Calculated properties

harmonic transition-state theory on optB88-vdW//rev-vdW-DF2 run on reaction AlH(hfac)* → Al(hfac)* + H* on Ir(111), hfac: hexafluoroacetylacetonate (remark: the same calculation in rev-vdW-DF2 missed its lab check on barriers; no saddle was found on the path) finished: log10 of the reverse rate coefficient in s⁻¹ per surface site at 300 °C, for unit coverages of the reacting species = 12.7
harmonic transition-state theory on rev-vdW-DF2 run on reaction MoCp2Cl2* + SiH3* → MoCp2Cl* + SiH3Cl* on Mo(110) (remark: this method missed its lab check on barriers; an adsorbate's ring lies on the surface, and has nearly left its metal; the barrier may be far too high, as the path may not begin at the reactant's lowest pose; only an estimate, as no saddle converged) finished: log10 of the reverse rate coefficient in s⁻¹ per surface site at 300 °C, for unit coverages of the reacting species = -21.0
harmonic transition-state theory on optB88-vdW//rev-vdW-DF2 run on reaction RuCp2* + O* → Ru(cyclo[CCHCHCHCH])(Cp)* + OH* on Ru(0001) (remark: the same calculation in rev-vdW-DF2 missed its lab check on barriers; an adsorbate's ring lies on the surface, and has nearly left its metal) finished: log10 of the reverse rate coefficient in s⁻¹ per surface site at 300 °C, for unit coverages of the reacting species = -8.9
harmonic transition-state theory on RPBE//rev-vdW-DF2 run on dissociation of adsorbed SiH4 into adsorbed SiH3 and H on the Co-covered, Si-terminated CoSi2(111) surface (5.4 Co nm⁻²), periodic surface cell of 1.12 square nanometres (remark: no saddle was found on the path) finished: log10 of the reverse rate coefficient in s⁻¹ per surface site at 300 °C, for unit coverages of the reacting species = 6.5, reactive sticking coefficient at 300 °C (log10) = 0.0